Calculated properties

DFT (r2SCAN) run on Al2In3Ga3N8 (#156) finished: formation energy per atom = -0.59 eV per atom
WC run on TaNb2N3 (#123) (remark: without LO-TO splitting) finished: highest optical phonon frequency at Γ = 565 cm^-1
DFT-PBEsol run on BaCu2GeS3Se (#1) (remark: without LO-TO splitting) finished: highest optical phonon frequency at Γ = 380 cm^-1
PET-OMAD-S (machine-learned potential) run on NaAlSi (#129) finished: polycrystalline shear modulus in the Voigt-Reuss-Hill approximation = 21.56 GPa, VRH-averaged elastic modulus E = 54.51 GPa, elastic stiffness constant C11 = 77.45 GPa, elastic stiffness constant C12 = 34.64 GPa, elastic stiffness constant C13 = 19.06 GPa, elastic stiffness constant C33 = 55.55 GPa
hybrid DFT (HSE06) run on InGa5As6 (P31m) finished: cell length a = 7.026 Å, lattice parameter c = 6.678 Å, D_calc = 5.309 g cm⁻³, average nearest-neighbor distance = 2.473 Å, shortest As–neighbor distance in the first coordination shell = 2.442 Å, maximum distance from As to its first-shell neighbors = 2.632 Å
DFT (r2SCAN) run on SrPdPt2O6 (Cmmm), +4.5% biaxial strain in the (100) plane, other dimensions held finished: electronic DOS in a window of about ±0.2 eV centered on the Fermi energy = 0.224 states/eV per atom, strain energy = 59.37 meV atom⁻¹, mean in-plane stress σ_∥ (positive = tensile) = 15.31 GPa
DFT-PBEsol run on Hf2WTiSi4 (#25) finished: bulk modulus B = 155 GPa
HISS run on MgPb2SnS4 (#10), -1.2% uniaxial strain along [100] finished: volume per atom = 23.6 Å³ per atom
TPSS run on Cs2KLaCl6 (#225) finished: formation energy per atom = -2.22 eV per atom
DFT (r2SCAN) run on ZnLaPt2Al2 (#164), on the lattice of MgLaPt2Al2 finished: electronic DOS in a window of about ±0.2 eV centered on the Fermi energy = 0.419 states/eV per atom
hybrid DFT (HSE06) run on Ca2Mg2SnGe (Imma) finished: bulk modulus B = 45 GPa
DFT-PBEsol run on Al7InO12 (Pm) finished: calculated minimum direct band gap = 2.842 eV